Compound	Space group	Functional	Reflectivity at 450 nm [%]	Reflectivity at 550 nm [%]	Reflectivity at 633 nm [%]	Reflectivity at 650 nm [%]
ordered Ta1.5Nb1.5Pd	C2/m, no. 12	DFT-r2SCAN	58	62	65	66
Pt3Cu4	R-3	DFT-r2SCAN	56	64	68	68
Nb4 O12 Sr3	Im-3, no. 204	DFT-r2SCAN	7	2	1	5
Ru2 Si1	Pnma, no. 62	DFT-r2SCAN	59	59	61	61
Ba1 Ga4 Ir1	Pmma, no. 51	DFT-r2SCAN	49	52	49	49
C2 Cr3 Ga2 Mo1	P3m1, no. 156	DFT-r2SCAN	48	53	50	49
P2 Pd2 Y1	I4/mmm, no. 139	DFT-r2SCAN	44	45	44	44
C1 Ge1 Sn1 Y4	Cmcm, no. 63	DFT-r2SCAN	39	48	47	47
Pd2PtTe2	Ibam	DFT-r2SCAN	47	52	56	57
Ir1 Pt1 Zn1 Zr1	I-4m2, no. 119	DFT-r2SCAN	54	52	51	51
Co1 Cu1 Pd1	P4/nmm, no. 129	DFT-r2SCAN	58	64	70	71
Pd1 Pt2 Rh4	R-3m, no. 166	DFT-r2SCAN	76	80	82	82
YIn5	Cmmm	DFT-r2SCAN	76	77	76	76
Al1 Mg8 Zn2	Immm, no. 71	DFT-r2SCAN	84	83	82	82
ZrNiH	Cmcm	DFT-r2SCAN	51	58	57	57
Ag2 In1 Y1	Fm-3m, no. 225	DFT-r2SCAN	50	61	57	56